Relaxed structures from a DFT study of these cases:
- HfCl4 adsorbed on a full inhibitor layer of methanethiol (bound by MeSH + OH* → CH3S* + H2O; 3.3 per nm²) on amorphous HfO2 with 6.7 OH per nm²
- the reaction O-H* + HfCl4 → O-HfCl3* + HCl at a full inhibitor layer of methanethiol (bound by MeSH + OH* → CH3S* + H2O; 3.3 per nm²) on amorphous HfO2 with 6.7 OH per nm²
- the reaction HfCl4 → HfCl3* + Cl* at a full inhibitor layer of methanethiol (bound by MeSH + OH* → CH3S* + H2O; 3.3 per nm²) on amorphous HfO2 with 6.7 OH per nm²
- the reaction [CH3S]* + HfCl4 → Cl* + [CH3S]HfCl3 at a full inhibitor layer of methanethiol (bound by MeSH + OH* → CH3S* + H2O; 3.3 per nm²) on amorphous HfO2 with 6.7 OH per nm²
- HfCl4 adsorbed on a full inhibitor layer of methanethiol (bound by MeSH + OH* → CH3S* + H2O; 3.3 per nm²), less one molecule per cell, on amorphous HfO2 with 6.7 OH per nm²
- the reaction HfCl4 → HfCl3* + Cl* at a full inhibitor layer of methanethiol (bound by MeSH + OH* → CH3S* + H2O; 3.3 per nm²), less one molecule per cell, on amorphous HfO2 with 6.7 OH per nm²
- the reaction [CH3S]* + HfCl4 → Cl* + [CH3S]HfCl3 at a full inhibitor layer of methanethiol (bound by MeSH + OH* → CH3S* + H2O; 3.3 per nm²), less one molecule per cell, on amorphous HfO2 with 6.7 OH per nm²
- the reaction O-H* + HfCl4 → O-HfCl3* + HCl at a full inhibitor layer of methanethiol (bound by MeSH + OH* → CH3S* + H2O; 3.3 per nm²), less one molecule per cell, on amorphous HfO2 with 6.7 OH per nm²

They can include metastable forms and reference structures, such as a clean host or a free molecule. Learned potentials proposed many of the starting structures, and made any amorphous part.

A slab (C4H22Hf28O59S4), relaxed in r2SCAN+rVV10 with the first 49 atoms held:
117
Lattice="11.0452 0 0 -0.3012 10.8186 0 0 0 27.5" pbc="T T F"
H 3.936 6.808 6
O 4.147 7.473 6.655
H 0.503 1.544 7.021
H 2.618 3.776 7.005
O 1.034 0.885 7.479
O 1.971 3.436 7.627
H 6.892 8.544 7.691
O 1.544 9.102 7.869
O 9.528 8.735 8.066
Hf 3.057 7.979 8.209
H 4.377 10.627 8.22
O 2.018 6.307 8.3
O 4.565 9.685 8.312
O 6.901 8.257 8.61
Hf -0.088 9.996 8.559
O 10.165 4.413 8.75
Hf 2.333 1.742 8.914
O 4.261 1.958 8.916
Hf 1.026 4.792 8.981
H 6.879 6.044 8.958
O 9.872 0.572 9.287
O 6.962 5.309 9.578
O 7.571 2.533 9.751
Hf 8.725 8.243 9.782
O 1.72 0.124 9.932
Hf 5.617 9.168 10.042
O 1.548 3.061 10.13
Hf 8.717 4.309 10.109
O 3.958 7.954 10.117
Hf 5.618 2.347 10.356
O 9.403 6.454 10.389
O 10.53 9.066 10.431
O 5.564 0.263 10.567
Hf 8.797 1.012 10.78
O 7.66 9.826 10.836
O 0.983 5.385 10.872
O 5.046 4.194 10.951
O 6.887 7.56 10.973
O 9.74 2.813 11.215
Hf 6.206 5.764 11.69
O 1.466 8.172 11.661
Hf 0.733 10.249 11.7
Hf -0.152 6.857 11.828
Hf 0.517 3.438 11.92
O 7.726 4.499 11.956
O 4.279 2.079 12.061
O 6.846 1.814 12.203
Hf 3.387 7.977 12.179
O 5.192 9.052 12.168
O 9.983 0.193 12.254
O 1.016 1.504 12.365
O 4.187 6.154 12.363
O 10.273 5.04 12.611
O 2.806 10.19 12.593
Hf 5.133 0.313 12.685
Hf 7.378 8.698 12.741
Hf 4.04 3.967 12.806
O 9.402 8.125 12.808
O 2.045 4.122 13.16
O 6.822 6.855 13.407
O 6.678 10.44 13.513
Hf 7.406 3.172 13.577
O 5.794 4.368 13.607
O 0.44 9.912 13.724
O 0.385 6.849 13.917
Hf 10.785 1.077 13.996
O -0.031 3.157 14.224
O 8.854 1.785 14.292
O 3.028 8.085 14.268
O 3.799 2.77 14.539
Hf 10.257 5.134 14.597
O 4.432 0.137 14.654
Hf 10.136 8.603 14.757
Hf 2.231 10.087 14.762
O 8.262 4.722 14.857
O 7.87 8.693 14.932
O 6.476 1.865 14.97
Hf 7.886 0.217 15.142
O 1.563 1.219 15.099
Hf 1.924 3.362 15.088
H 4.819 7.163 15.069
O 3.266 5.233 15.28
Hf 7.468 6.631 15.298
O 9.582 10.521 15.344
Hf 1.886 6.818 15.399
O 9.499 6.828 15.612
O 5.393 6.824 15.778
O 0.924 8.611 15.84
O 0.793 5.009 15.852
Hf 4.702 1.727 15.961
H 6.525 3.602 16.582
O 5.577 3.539 16.735
O 3.104 3.123 16.936
Hf 4.437 5.28 16.934
O 2.91 6.85 17.198
S 3.046 10.608 17.251
S 6.743 0.431 17.396
H 1.27 0.996 17.528
H 5.666 8.95 17.506
H 8.387 4.13 17.63
H 2.789 2.924 17.824
S 6.92 6.068 17.788
H 2.891 7.456 17.942
C 1.846 0.303 18.139
C 6.195 9.622 18.18
H 0.939 10.237 18.326
C 7.956 4.722 18.439
H 7.163 9.2 18.44
H 1.716 5.041 18.697
H 8.764 5.155 19.025
H 2.123 0.754 19.091
H 7.341 4.086 19.073
H 5.603 9.765 19.08
S 4.07 5.063 19.403
C 2.275 4.754 19.588
H 2.087 3.701 19.811
H 1.905 5.339 20.429

A slab (C4H22Hf28O59S4), relaxed in r2SCAN+rVV10 with the first 49 atoms held:
117
Lattice="11.0452 0 0 -0.3012 10.8186 0 0 0 27.5" pbc="T T F"
H 3.936 6.808 6
O 4.147 7.473 6.655
H 0.503 1.544 7.021
H 2.618 3.776 7.005
O 1.034 0.885 7.479
O 1.971 3.436 7.627
H 6.892 8.544 7.691
O 1.544 9.102 7.869
O 9.528 8.735 8.066
Hf 3.057 7.979 8.209
H 4.377 10.627 8.22
O 2.018 6.307 8.3
O 4.565 9.685 8.312
O 6.901 8.257 8.61
Hf -0.088 9.996 8.559
O 10.165 4.413 8.75
Hf 2.333 1.742 8.914
O 4.261 1.958 8.916
Hf 1.026 4.792 8.981
H 6.879 6.044 8.958
O 9.872 0.572 9.287
O 6.962 5.309 9.578
O 7.571 2.533 9.751
Hf 8.725 8.243 9.782
O 1.72 0.124 9.932
Hf 5.617 9.168 10.042
O 1.548 3.061 10.13
Hf 8.717 4.309 10.109
O 3.958 7.954 10.117
Hf 5.618 2.347 10.356
O 9.403 6.454 10.389
O 10.53 9.066 10.431
O 5.564 0.263 10.567
Hf 8.797 1.012 10.78
O 7.66 9.826 10.836
O 0.983 5.385 10.872
O 5.046 4.194 10.951
O 6.887 7.56 10.973
O 9.74 2.813 11.215
Hf 6.206 5.764 11.69
O 1.466 8.172 11.661
Hf 0.733 10.249 11.7
Hf -0.152 6.857 11.828
Hf 0.517 3.438 11.92
O 7.726 4.499 11.956
O 4.279 2.079 12.061
O 6.846 1.814 12.203
Hf 3.387 7.977 12.179
O 5.192 9.052 12.168
O 9.969 0.188 12.259
O 1.006 1.5 12.358
O 4.178 6.151 12.359
O 10.281 5.031 12.612
O 2.802 10.185 12.59
Hf 5.134 0.317 12.68
Hf 7.379 8.716 12.736
Hf 4.023 3.963 12.799
O 9.398 8.117 12.798
O 2.039 4.133 13.185
O 6.825 6.87 13.395
O 6.66 10.448 13.542
Hf 7.378 3.185 13.6
O 5.775 4.394 13.609
O 0.424 9.891 13.71
O 0.398 6.846 13.909
Hf 10.777 1.071 13.991
O 8.838 1.793 14.278
O -0.026 3.14 14.265
O 3.036 8.064 14.264
O 3.796 2.782 14.534
O 4.419 0.168 14.639
Hf 10.278 5.123 14.596
Hf 10.132 8.61 14.744
Hf 2.226 10.091 14.736
O 8.276 4.736 14.833
O 7.898 8.703 14.915
O 6.463 1.931 15.047
O 1.575 1.157 15.053
Hf 1.933 3.319 15.144
H 4.878 7.505 15.142
Hf 7.883 0.254 15.155
Hf 7.501 6.657 15.267
O 9.575 10.535 15.347
O 3.286 5.213 15.434
Hf 1.88 6.832 15.414
O 9.517 6.829 15.602
O 5.463 7.077 15.793
O 0.911 8.599 15.836
O 0.817 5.026 15.86
Hf 4.631 1.719 15.995
H 6.311 3.597 16.846
O 2.864 2.656 16.923
O 5.348 3.62 16.853
Hf 4.509 5.555 16.923
O 3.038 7.115 17.157
S 3.127 10.402 17.203
S 6.776 0.55 17.416
H 3.166 8.038 17.447
H 8.279 4.051 17.505
H 1.345 0.703 17.635
H 2.973 3.208 17.734
S 7.003 6.105 17.763
H 7.162 9.156 18.125
C 1.637 10.785 18.172
C 7.978 4.683 18.343
H 1.068 9.866 18.295
H 5.428 9.444 18.405
C 6.423 9.88 18.463
H 8.873 5.056 18.837
H 1.425 5.743 18.931
H 7.382 4.106 19.049
H 2.234 0.363 19.141
S 3.625 4.731 19.13
H 6.642 10.17 19.488
C 2.214 5.743 19.68
H 2.53 6.767 19.865
H 1.838 5.311 20.606

A slab (C4Cl4H22Hf29O59S4), relaxed in r2SCAN+rVV10 with the first 49 atoms held:
122
Lattice="11.0452 0 0 -0.3012 10.8186 0 0 0 30" pbc="T T F"
H 3.936 6.808 6
O 4.147 7.473 6.655
H 0.503 1.544 7.021
H 2.618 3.776 7.005
O 1.034 0.885 7.479
O 1.971 3.436 7.627
H 6.892 8.544 7.691
O 1.544 9.102 7.87
O 9.528 8.735 8.066
Hf 3.057 7.979 8.209
H 4.377 10.627 8.22
O 2.018 6.307 8.3
O 4.565 9.685 8.312
O 6.901 8.257 8.61
Hf -0.088 9.996 8.559
O 10.165 4.413 8.75
Hf 2.333 1.742 8.914
O 4.261 1.958 8.916
Hf 1.026 4.792 8.981
H 6.879 6.044 8.958
O 9.872 0.572 9.287
O 6.962 5.309 9.578
O 7.571 2.533 9.751
Hf 8.725 8.243 9.782
O 1.72 0.124 9.932
Hf 5.617 9.168 10.042
O 1.548 3.061 10.13
Hf 8.717 4.309 10.109
O 3.958 7.954 10.117
Hf 5.618 2.347 10.356
O 9.403 6.454 10.389
O 10.53 9.066 10.431
O 5.564 0.263 10.567
Hf 8.797 1.012 10.78
O 7.66 9.826 10.836
O 0.983 5.385 10.872
O 5.046 4.194 10.951
O 6.887 7.56 10.973
O 9.74 2.813 11.216
Hf 6.206 5.764 11.69
O 1.466 8.172 11.661
Hf 0.733 10.249 11.7
Hf -0.152 6.857 11.828
Hf 0.517 3.438 11.92
O 7.726 4.499 11.956
O 4.279 2.079 12.061
O 6.846 1.814 12.203
Hf 3.387 7.977 12.179
O 5.192 9.052 12.168
O 9.966 0.189 12.259
O 1.007 1.5 12.358
O 4.175 6.151 12.358
O 10.28 5.031 12.597
O 2.801 10.178 12.594
Hf 5.142 0.321 12.691
Hf 7.379 8.717 12.738
Hf 4.016 3.962 12.792
O 9.393 8.117 12.8
O 2.035 4.152 13.196
O 6.822 6.872 13.407
Hf 7.36 3.185 13.603
O 5.764 4.403 13.598
O 6.666 10.443 13.551
O 0.418 9.89 13.711
O 0.385 6.846 13.906
Hf 10.769 1.066 13.989
O -0.037 3.135 14.245
O 8.827 1.792 14.294
O 3.042 8.051 14.273
O 3.783 2.804 14.544
O 4.408 0.167 14.639
Hf 10.274 5.119 14.576
Hf 10.129 8.606 14.748
Hf 2.224 10.083 14.746
O 8.271 4.755 14.774
O 7.895 8.691 14.925
O 1.564 1.156 15.048
O 6.415 1.906 14.98
Hf 1.916 3.302 15.146
Hf 7.88 0.263 15.172
H 4.929 7.46 15.185
Hf 7.504 6.647 15.266
O 9.567 10.532 15.348
Hf 1.869 6.824 15.407
O 3.309 5.233 15.517
O 9.516 6.819 15.603
O 0.814 5.013 15.839
O 0.909 8.595 15.83
O 5.505 7.048 15.857
Hf 4.623 1.723 15.996
O 2.798 2.627 16.93
O 5.255 3.653 16.867
Hf 4.497 5.616 16.997
H 8.222 3.579 17.118
O 2.896 7.035 17.212
S 3.173 10.394 17.194
S 6.83 0.851 17.411
H 6.077 3.515 17.355
H 9.46 4.84 17.408
H 3.003 7.898 17.642
H 1.39 0.67 17.717
H 2.943 3.13 17.751
C 8.527 4.401 17.766
S 7.29 5.746 17.804
C 1.717 10.761 18.226
H 1.166 9.835 18.381
H 7.158 9.708 18.686
H 8.664 4.044 18.783
C 6.603 10.62 18.889
Cl 5.168 7.597 19.037
H 2.351 0.342 19.182
H 5.587 10.367 19.178
S 3.718 4.641 19.27
H 1.527 5.632 19.266
H 7.39 0.369 19.679
C 2.388 5.703 19.927
H 2.723 6.736 19.992
Hf 6.046 5.688 20.339
Cl 6.671 3.405 20.359
H 2.142 5.335 20.92
Cl 8.042 6.669 21.081
Cl 4.83 5.966 22.3

A slab (C3ClH19Hf28O59S3), relaxed in r2SCAN+rVV10 with the first 49 atoms held:
113
Lattice="11.0452 0 0 -0.3012 10.8186 0 0 0 30" pbc="T T F"
H 3.936 6.808 6
O 4.147 7.473 6.655
H 0.503 1.544 7.021
H 2.618 3.776 7.005
O 1.034 0.885 7.479
O 1.971 3.436 7.627
H 6.892 8.544 7.691
O 1.544 9.102 7.87
O 9.528 8.735 8.066
Hf 3.057 7.979 8.209
H 4.377 10.627 8.22
O 2.018 6.307 8.3
O 4.565 9.685 8.312
O 6.901 8.257 8.61
Hf -0.088 9.996 8.559
O 10.165 4.413 8.75
Hf 2.333 1.742 8.914
O 4.261 1.958 8.916
Hf 1.026 4.792 8.981
H 6.879 6.044 8.958
O 9.872 0.572 9.287
O 6.962 5.309 9.578
O 7.571 2.533 9.751
Hf 8.725 8.243 9.782
O 1.72 0.124 9.932
Hf 5.617 9.168 10.042
O 1.548 3.061 10.13
Hf 8.717 4.309 10.109
O 3.958 7.954 10.117
Hf 5.618 2.347 10.356
O 9.403 6.454 10.389
O 10.53 9.066 10.431
O 5.564 0.263 10.567
Hf 8.797 1.012 10.78
O 7.66 9.826 10.836
O 0.983 5.385 10.872
O 5.046 4.194 10.951
O 6.887 7.56 10.973
O 9.74 2.813 11.216
Hf 6.206 5.764 11.69
O 1.466 8.172 11.661
Hf 0.733 10.249 11.7
Hf -0.152 6.857 11.828
Hf 0.517 3.438 11.92
O 7.726 4.499 11.956
O 4.279 2.079 12.061
O 6.846 1.814 12.203
Hf 3.387 7.977 12.179
O 5.192 9.052 12.168
O 9.976 0.19 12.253
O 1.012 1.503 12.36
O 4.18 6.152 12.36
O 10.279 5.034 12.611
O 2.805 10.186 12.589
Hf 5.131 0.314 12.682
Hf 7.377 8.712 12.737
Hf 4.025 3.961 12.799
O 9.397 8.12 12.797
O 2.039 4.137 13.185
O 6.828 6.864 13.397
O 6.662 10.446 13.537
Hf 7.385 3.183 13.591
O 5.777 4.388 13.606
O 0.428 9.897 13.712
O 0.392 6.853 13.91
Hf 10.78 1.073 13.992
O 8.842 1.792 14.274
O -0.027 3.144 14.257
O 3.033 8.066 14.264
O 3.787 2.778 14.534
O 4.421 0.17 14.641
Hf 10.275 5.128 14.595
Hf 10.131 8.608 14.744
Hf 2.226 10.095 14.744
O 8.272 4.732 14.842
O 7.89 8.698 14.918
O 6.469 1.921 15.031
O 1.571 1.169 15.061
Hf 1.93 3.328 15.138
H 4.855 7.442 15.12
Hf 7.883 0.252 15.151
Hf 7.496 6.65 15.273
O 9.574 10.533 15.343
O 3.286 5.221 15.436
Hf 1.878 6.838 15.42
O 9.513 6.829 15.603
O 0.815 5.027 15.849
O 5.445 7.026 15.777
O 0.909 8.607 15.836
Hf 4.649 1.726 15.991
H 6.351 3.634 16.678
O 5.392 3.638 16.768
O 2.9 2.713 16.93
Hf 4.497 5.54 16.938
O 3.027 7.11 17.154
S 3.114 10.433 17.208
S 6.776 0.546 17.412
H 3.114 8 17.532
H 1.352 0.776 17.641
H 8.34 4.131 17.595
H 2.949 3.15 17.795
S 6.97 6.131 17.777
H 7.222 9.18 18.131
C 1.919 0.01 18.167
H 5.456 9.361 18.28
H 1.023 9.922 18.257
C 7.919 4.713 18.416
C 6.417 9.851 18.423
H 7.256 4.086 19.01
H 8.729 5.09 19.036
Cl 3.698 4.846 19.131
H 2.21 0.369 19.152
H 6.538 10.125 19.469

A slab (C3Cl4H20Hf29O60S3), relaxed in r2SCAN+rVV10 with the first 49 atoms held:
119
Lattice="11.0452 0 0 -0.3012 10.8186 0 0 0 30" pbc="T T F"
H 3.936 6.808 6
O 4.147 7.473 6.655
H 0.503 1.544 7.021
H 2.618 3.776 7.005
O 1.034 0.885 7.479
O 1.971 3.436 7.627
H 6.892 8.544 7.691
O 1.544 9.102 7.87
O 9.528 8.735 8.066
Hf 3.057 7.979 8.209
H 4.377 10.627 8.22
O 2.018 6.307 8.3
O 4.565 9.685 8.312
O 6.901 8.257 8.61
Hf -0.088 9.996 8.559
O 10.165 4.413 8.75
Hf 2.333 1.742 8.914
O 4.261 1.958 8.916
Hf 1.026 4.792 8.981
H 6.879 6.044 8.958
O 9.872 0.572 9.287
O 6.962 5.309 9.578
O 7.571 2.533 9.751
Hf 8.725 8.243 9.782
O 1.72 0.124 9.932
Hf 5.617 9.168 10.042
O 1.548 3.061 10.13
Hf 8.717 4.309 10.109
O 3.958 7.954 10.117
Hf 5.618 2.347 10.356
O 9.403 6.454 10.389
O 10.53 9.066 10.431
O 5.564 0.263 10.567
Hf 8.797 1.012 10.78
O 7.66 9.826 10.836
O 0.983 5.385 10.872
O 5.046 4.194 10.951
O 6.887 7.56 10.973
O 9.74 2.813 11.216
Hf 6.206 5.764 11.69
O 1.466 8.172 11.661
Hf 0.733 10.249 11.7
Hf -0.152 6.857 11.828
Hf 0.517 3.438 11.92
O 7.726 4.499 11.956
O 4.279 2.079 12.061
O 6.846 1.814 12.203
Hf 3.387 7.977 12.179
O 5.192 9.052 12.168
O 9.97 0.186 12.256
O 1.004 1.498 12.349
O 4.178 6.153 12.369
O 10.257 5.044 12.585
O 2.808 10.179 12.593
Hf 5.138 0.315 12.685
Hf 7.391 8.72 12.733
Hf 4.022 3.956 12.804
O 9.421 8.112 12.815
O 2.049 4.131 13.209
O 6.858 6.864 13.363
O 6.666 10.448 13.538
Hf 7.375 3.18 13.594
O 5.767 4.399 13.623
O 0.422 9.895 13.705
Hf 10.772 1.078 13.987
O 0.422 6.785 13.955
O 8.847 1.801 14.242
O 0.004 3.181 14.198
O 3.02 8.057 14.274
O 4.426 0.184 14.641
O 3.796 2.795 14.575
Hf 10.241 5.106 14.557
Hf 2.228 10.111 14.735
O 8.288 4.741 14.763
Hf 10.131 8.609 14.763
O 7.893 8.706 14.915
O 1.597 1.163 15.014
O 6.483 1.928 15.041
H 4.776 7.491 14.971
Hf 7.89 0.262 15.149
Hf 1.935 3.268 15.167
Hf 7.462 6.659 15.25
O 9.576 10.531 15.323
O 3.136 5.192 15.544
Hf 1.896 6.887 15.472
O 9.492 6.812 15.607
O 5.391 7.107 15.618
O 0.918 8.656 15.826
Hf 4.681 1.716 16.027
O 0.636 5.016 16.13
O 5.38 3.612 16.848
H 6.345 3.628 16.846
O 2.937 2.711 16.944
Hf 4.628 5.599 16.879
O 6.778 5.902 17.048
Cl 10.55 2.473 17.108
O 3.118 7.14 17.14
S 3.136 10.426 17.207
S 6.756 0.445 17.403
H 3.226 8.014 17.549
H 5.806 8.931 17.588
H 1.262 0.572 17.666
H 2.529 2.445 17.774
H 7.316 5.509 17.757
Hf -0.075 4.709 18.056
C 6.304 9.65 18.237
C 1.654 10.751 18.21
H 1.168 9.798 18.412
Cl 0.133 7.033 18.493
H 7.3 9.298 18.499
Cl 8.788 4.608 18.979
H 5.719 9.791 19.143
H 2.246 0.398 19.151
S 4.535 5.38 19.325
Cl 1.387 3.888 19.648
H 2.645 6.827 19.8
H 4.167 7.752 19.762
C 3.7 6.816 20.071
H 3.793 6.724 21.151

A slab (C3Cl4H20Hf29O60S3), relaxed in r2SCAN+rVV10 with the first 49 atoms held:
119
Lattice="11.0452 0 0 -0.3012 10.8186 0 0 0 30" pbc="T T F"
H 3.936 6.808 6
O 4.147 7.473 6.655
H 0.503 1.544 7.021
H 2.618 3.776 7.005
O 1.034 0.885 7.479
O 1.971 3.436 7.627
H 6.892 8.544 7.691
O 1.544 9.102 7.87
O 9.528 8.735 8.066
Hf 3.057 7.979 8.209
H 4.377 10.627 8.22
O 2.018 6.307 8.3
O 4.565 9.685 8.312
O 6.901 8.257 8.61
Hf -0.088 9.996 8.559
O 10.165 4.413 8.75
Hf 2.333 1.742 8.914
O 4.261 1.958 8.916
Hf 1.026 4.792 8.981
H 6.879 6.044 8.958
O 9.872 0.572 9.287
O 6.962 5.309 9.578
O 7.571 2.533 9.751
Hf 8.725 8.243 9.782
O 1.72 0.124 9.932
Hf 5.617 9.168 10.042
O 1.548 3.061 10.13
Hf 8.717 4.309 10.109
O 3.958 7.954 10.117
Hf 5.618 2.347 10.356
O 9.403 6.454 10.389
O 10.53 9.066 10.431
O 5.564 0.263 10.567
Hf 8.797 1.012 10.78
O 7.66 9.826 10.836
O 0.983 5.385 10.872
O 5.046 4.194 10.951
O 6.887 7.56 10.973
O 9.74 2.813 11.216
Hf 6.206 5.764 11.69
O 1.466 8.172 11.661
Hf 0.733 10.249 11.7
Hf -0.152 6.857 11.828
Hf 0.517 3.438 11.92
O 7.726 4.499 11.956
O 4.279 2.079 12.061
O 6.846 1.814 12.203
Hf 3.387 7.977 12.179
O 5.192 9.052 12.168
O 9.968 0.19 12.256
O 1.005 1.495 12.358
O 4.171 6.15 12.353
O 10.311 5.027 12.629
O 2.796 10.194 12.591
Hf 5.138 0.315 12.688
Hf 7.41 8.723 12.728
Hf 4.022 3.962 12.8
O 9.41 8.109 12.823
O 2.046 4.133 13.183
O 6.794 6.896 13.351
Hf 7.373 3.201 13.588
O 5.77 4.416 13.614
O 6.678 10.424 13.585
O 0.41 9.876 13.726
Hf 10.78 1.077 13.99
O 0.306 6.856 13.99
O 3.026 8.062 14.242
O 8.846 1.84 14.279
O -0.001 3.143 14.268
O 3.804 2.778 14.539
O 4.422 0.172 14.64
Hf 10.281 5.051 14.627
O 8.26 4.845 14.653
Hf 2.228 10.108 14.744
Hf 10.156 8.614 14.812
O 7.962 8.605 14.916
O 6.468 1.932 15.026
H 4.807 7.516 14.953
O 1.578 1.162 15.055
Hf 7.875 0.316 15.175
Hf 1.962 3.339 15.158
Hf 7.415 6.654 15.211
O 9.552 10.551 15.298
O 3.323 5.211 15.426
Hf 1.921 6.827 15.434
O 5.424 7.162 15.617
O 0.88 5.053 15.832
O 9.515 6.729 15.899
O 0.933 8.595 15.858
Hf 4.65 1.727 16.012
O 5.376 3.631 16.793
Hf 4.642 5.626 16.837
H 6.33 3.578 16.931
O 2.889 2.703 16.954
O 6.798 5.951 17.111
O 3.161 7.161 17.097
S 3.11 10.429 17.198
Cl 9.48 4.026 17.322
S 6.713 0.552 17.426
H 3.274 8.088 17.38
H 1.332 0.728 17.675
H 2.985 3.221 17.769
H 7.103 5.502 17.915
H 6.056 9.01 17.865
Hf 9.684 6.412 17.956
Cl 9.365 8.798 17.975
C 1.619 10.782 18.178
H 1.043 9.862 18.259
C 6.185 9.902 18.477
Cl 0.754 6.362 18.853
H 7.061 9.792 19.109
H 5.295 10.063 19.079
H 2.218 0.312 19.165
S 4.263 4.975 19.197
H 3.314 7.182 19.61
Cl 8.263 6.059 19.807
C 3.812 6.421 20.207
H 4.719 6.831 20.65
H 3.141 6.099 21.001

A slab (C3Cl4H20Hf29O60S3), relaxed in r2SCAN+rVV10 with the first 49 atoms held:
119
Lattice="11.0452 0 0 -0.3012 10.8186 0 0 0 30" pbc="T T F"
H 3.936 6.808 6
O 4.147 7.473 6.655
H 0.503 1.544 7.021
H 2.618 3.776 7.005
O 1.034 0.885 7.479
O 1.971 3.436 7.627
H 6.892 8.544 7.691
O 1.544 9.102 7.87
O 9.528 8.735 8.066
Hf 3.057 7.979 8.209
H 4.377 10.627 8.22
O 2.018 6.307 8.3
O 4.565 9.685 8.312
O 6.901 8.257 8.61
Hf -0.088 9.996 8.559
O 10.165 4.413 8.75
Hf 2.333 1.742 8.914
O 4.261 1.958 8.916
Hf 1.026 4.792 8.981
H 6.879 6.044 8.958
O 9.872 0.572 9.287
O 6.962 5.309 9.578
O 7.571 2.533 9.751
Hf 8.725 8.243 9.782
O 1.72 0.124 9.932
Hf 5.617 9.168 10.042
O 1.548 3.061 10.13
Hf 8.717 4.309 10.109
O 3.958 7.954 10.117
Hf 5.618 2.347 10.356
O 9.403 6.454 10.389
O 10.53 9.066 10.431
O 5.564 0.263 10.567
Hf 8.797 1.012 10.78
O 7.66 9.826 10.836
O 0.983 5.385 10.872
O 5.046 4.194 10.951
O 6.887 7.56 10.973
O 9.74 2.813 11.216
Hf 6.206 5.764 11.69
O 1.466 8.172 11.661
Hf 0.733 10.249 11.7
Hf -0.152 6.857 11.828
Hf 0.517 3.438 11.92
O 7.726 4.499 11.956
O 4.279 2.079 12.061
O 6.846 1.814 12.203
Hf 3.387 7.977 12.179
O 5.192 9.052 12.168
O 9.984 0.187 12.247
O 1.011 1.509 12.363
O 4.174 6.154 12.36
O 10.293 5.034 12.624
O 2.805 10.187 12.589
Hf 5.137 0.314 12.683
Hf 7.395 8.72 12.731
Hf 4.017 3.958 12.787
O 9.427 8.102 12.824
O 2.046 4.138 13.203
O 6.835 6.887 13.359
O 6.668 10.442 13.547
Hf 7.368 3.19 13.588
O 5.754 4.401 13.612
O 0.421 9.903 13.711
Hf 10.788 1.083 13.994
O 0.396 6.796 13.994
O 8.857 1.814 14.212
O 0.029 3.177 14.286
O 3.009 8.061 14.268
O 3.803 2.777 14.544
O 4.43 0.18 14.637
O 8.249 4.839 14.635
Hf 10.231 5.079 14.615
Hf 2.227 10.123 14.74
Hf 10.137 8.598 14.775
H 4.803 7.502 14.926
O 7.929 8.699 14.91
O 6.492 1.928 15.039
Hf 7.898 0.284 15.142
O 1.595 1.183 15.055
Hf 1.983 3.31 15.167
Hf 7.469 6.674 15.248
O 9.584 10.547 15.33
O 3.163 5.199 15.516
Hf 1.889 6.909 15.502
O 5.414 7.128 15.582
O 9.508 6.797 15.723
O 0.929 8.68 15.828
Hf 4.677 1.711 16.021
O 0.682 5.081 16.168
O 5.373 3.612 16.805
Hf 4.64 5.613 16.831
Cl 9.418 3.349 16.931
H 6.336 3.616 16.885
O 2.912 2.682 16.956
O 6.769 5.909 17.055
O 3.217 7.199 17.103
S 3.116 10.451 17.211
S 6.749 0.43 17.392
H 3.344 8.114 17.415
H 5.882 8.889 17.483
H 1.345 0.789 17.63
H 3.027 3.2 17.771
H 7.316 5.61 17.807
Hf 10.738 5.096 18.018
C 1.933 0.054 18.175
C 6.277 9.617 18.19
H 1.056 9.962 18.322
Cl 0.494 7.259 18.508
H 7.255 9.304 18.552
H 5.591 9.72 19.029
H 2.239 0.466 19.135
S 4.248 4.986 19.178
Cl 8.772 5.57 19.318
Cl 0.904 3.723 19.42
H 3.214 7.155 19.584
C 3.476 6.289 20.186
H 2.571 5.889 20.641
H 4.176 6.575 20.969
